Computed values

Compound; Case; Theory; Remark; Result
amorphous In-Ga-Zn oxide (In:Ga:Zn = 2:3:1); O atom (bonded to 1 In, 1 Ga and 1 Zn at 1.80 to 2.15 Å), defect-free, quenched sample 1; DFT (r2SCAN); "such values missed their lab check; a learned potential made the glass"; "electric quadrupole coupling constant C_Q of the O-17 nucleus 3.81 MHz; electric-field-gradient (EFG) asymmetry η 0.19"
α-Al2O3; yttrium at the aluminum position (YAl), charge +1, spin 1/2, about C1 symmetry, nucleus: Al with 6 O at 1.84 to 1.98 Å, 1.88 Å from the atom with the most spin; PBEsol on HSE06 geometries; the isotropic part lacks core polarization; "²⁷Al Fermi contact coupling A_iso -12.4 MHz; ²⁷Al anisotropic hyperfine constant b (A∥ = a + 2b) 0.52 MHz"